Computed values

| crystal | symmetry | system | functional | remark | defect formation energy [eV] |
|---|---|---|---|---|---|
| tetragonal intermetallic Sc4AuGa3 | P4/mmm, #123 | neutral gold on the gallium site (Au_Ga) (site 1 of 2), supercell size: 32 atoms, reference: pure elements | HSE06 hybrid DFT | doubtful: it includes the strain energy of another functional's geometry | -0.64 |
| trigonal intermetallic Sr6RhGa2 | P31m, #157 | neutral strontium vacancy (V_Sr) (11-fold site), supercell size: 27 atoms, reference: pure elements | r2SCAN meta-GGA | - | 1.16 |
| tetragonal Ca5SbP2 | I4/mcm, #140 | neutral antimony on the calcium site (Sb_Ca) (3-fold site), supercell size: 32 atoms, reference: pure elements | vdW-DF3-opt2 | doubtful: it includes the strain energy of another functional's geometry | 1.81 |
| Hf4NiSi | P4/mcc | neutral Hf vacancy, 24-atom cell, from the pure elements | r2SCAN+rVV10 | doubtful: it includes the strain energy of another functional's geometry | 3.59 |